First-principles data

When GaTi4N2 [Cmcm, orthorhombic] is calculated with r²SCAN, the electronic density of states near the Fermi level (within about 0.4 eV) is 0.451 states/eV per atom.

We ran LDA on P substituting for C in Ti2VCN2 [I4mm] (1 in 5) and found that its electronic density of states near the Fermi level (within about 0.4 eV) is 0.519 states/eV per atom.

We ran r²SCAN+SOC on a lead atom occupying a silver lattice site (next to 8 Ag, 3 Mg and 1 Y) in Ag6YMg [C2/m, monoclinic] (16.7% Pb doping) and found that its electronic density of states near the Fermi level (within about 0.4 eV) is 0.335 states/eV per atom.

When CuPd9Pt2 [P4/mmm, tetragonal] is calculated with r²SCAN, the electronic density of states near the Fermi level (within about 0.4 eV) is 1.457 states/eV per atom.

We ran HSEsol on a neutral Ru vacancy in Y3Ru2Al9 [Immm] (28-atom cell) and found that its electronic density of states near the Fermi level (within about 0.4 eV) is 0.327 states/eV per atom.

We ran HSE06 on Ir2BiO6 [P-31m] (remark: not the ground state) and found that its electronic density of states near the Fermi level (within about 0.4 eV) is 0.175 states/eV per atom, its spin polarisation in the vicinity of the Fermi level is -68.74 % and its largest local spin magnetic moment μ_spin is 0.722 Bohr magnetons.

When a phosphorus atom occupying a sulfur lattice site in 2H-niobium(IV) sulfide (2.78% P doping) is calculated with r²SCAN+D3(BJ) (remark: doubtful: the cells may differ in a second way, such as a distortion that only some of them made, so their differences needn't come from the stated change), the electronic density of states near the Fermi level (within about 0.4 eV) is 0.548 states/eV per atom.

When Al3GaN2Sb2 [Cmm2, orthorhombic] is calculated with mBEEF, the electronic density of states near the Fermi level (within about 0.4 eV) is 0.216 states/eV per atom.

When a neutral C interstitial in BaCaMgZn [F-43m] (32-atom cell) is calculated with r²SCAN+SOC, the electronic density of states near the Fermi level (within about 0.4 eV) is 0.785 states/eV per atom.

When Se substituting for Te in MgPd7As2Te2 [I4/mmm] (1 in 4) is calculated with r²SCAN+SOC, the electronic density of states near the Fermi level (within about 0.4 eV) is 0.397 states/eV per atom.

When Ni substituting for Al in RuPdGaAl [F-43m] (12.5% Ni) is calculated with vdW-DF2, the electronic density of states near the Fermi level (within about 0.4 eV) is 0.496 states/eV per atom.

When Ba2Sr2Pd [P4/mmm] is calculated with HISS, the electronic density of states near the Fermi level (within about 0.4 eV) is 0.675 states/eV per atom.

We ran r²SCAN+SOC on the neutral platinum vacancy in lanthanum platinum bismuthide (LaPtBi) [P63mc, hexagonal] (supercell of 54 atoms) (remark: doubtful) and found that its electronic density of states near the Fermi level (within about 0.4 eV) is 0.333 states/eV per atom.

We ran PBEsol on the (11-20) facet of NiAs-type cobalt monoantimonide [P63/mmc, hexagonal] (slab thickness = 5.7 Å) and found that its electronic density of states near the Fermi level (within about 0.4 eV) is 1.100 states/eV per atom, its spin polarisation in the vicinity of the Fermi level is -32.14 % and its largest local spin magnetic moment μ_spin is 0.616 Bohr magnetons.

We ran r²SCAN+SOC on the neutral iodine vacancy (site 1 of 3) in La6Ge3I5 [P-1, triclinic] (supercell of 28 atoms) and found that its electronic density of states near the Fermi level (within about 0.4 eV) is 0.362 states/eV per atom.

We ran HSE06 on the neutral titanium vacancy in Nb2Ta3TiC3 [P3m1, trigonal] (supercell of 36 atoms) and found that its electronic density of states near the Fermi level (within about 0.4 eV) is 0.302 states/eV per atom.